Simulation summary

r2SCAN shifted to the HSE06 gap run on orthorhombic Y2InNpO8 (Cmmm) finished: n_∞ = 2.09, high-frequency dielectric constant ε_∞ = 4.38, refractive index at 589 nm = 2.18, long-wavelength Δn = 0.149, birefringence at a wavelength of 589 nm = 0.163, Abbe number = 16
r2SCAN+rVV10 shifted to the HSE06 gap run on C7H11NO3S (Cc) finished: n_∞ = 1.65, high-frequency dielectric constant ε_∞ = 2.72, refractive index at 589 nm = 1.66, long-wavelength Δn = 0.025, birefringence at a wavelength of 589 nm = 0.026, Abbe number = 70
r2SCAN+rVV10 shifted to the HSE06 gap run on alpha-manganese telluride (P6_3/mmc) finished: n_∞ = 3.32, high-frequency dielectric constant ε_∞ = 11.0, refractive index at 589 nm = 4.16, long-wavelength Δn = 0.037, birefringence at a wavelength of 589 nm = 0.052, direct absorption edge (α = 1 μm⁻¹) = 2.17 eV; vs measured: refractive index 3.26 (at 589 nm), electronic permittivity 11.5 (hexagonal, single crystal, 300 K, unpolarised light, Kramers-Kronig of IR reflectance)
r2SCAN shifted to the HSE06 gap run on monoclinic Rb2Pu3ZrO12 (Cm) finished: n_∞ = 2.21, high-frequency dielectric constant ε_∞ = 4.87, refractive index at 589 nm = 2.57, long-wavelength Δn = 0.170, birefringence at a wavelength of 589 nm = 0.386, direct absorption edge (α = 1 μm⁻¹) = 2.15 eV
r2SCAN+rVV10 shifted to the HSE06 gap run on orthorhombic BaSrCdAsP (Cmc2_1) finished: n_∞ = 2.95, high-frequency dielectric constant ε_∞ = 8.70, refractive index at 589 nm = 3.57, long-wavelength Δn = 0.093, birefringence at a wavelength of 589 nm = 0.365, direct absorption edge (α = 1 μm⁻¹) = 1.63 eV
r2SCAN shifted to the HSE06 gap run on monoclinic RbTlMoO4 (P2_1/m) finished: n_∞ = 1.95, high-frequency dielectric constant ε_∞ = 3.79, refractive index at 589 nm = 2.00, long-wavelength Δn = 0.036, birefringence at a wavelength of 589 nm = 0.041, Abbe number = 22
r2SCAN+rVV10 shifted to the HSE06 gap run on Fr2PbCl4 (I4/mmm) finished: n_∞ = 1.81, high-frequency dielectric constant ε_∞ = 3.27, refractive index at 589 nm = 1.87, long-wavelength Δn = 0.035, birefringence at a wavelength of 589 nm = 0.062, Abbe number = 16
r2SCAN shifted to the HSE06 gap run on rhombohedral PbMg3(CO3)4 (R32) finished: n_∞ = 1.73, high-frequency dielectric constant ε_∞ = 3.01, refractive index at 589 nm = 1.76, long-wavelength Δn = 0.182, birefringence at a wavelength of 589 nm = 0.193, Abbe number = 48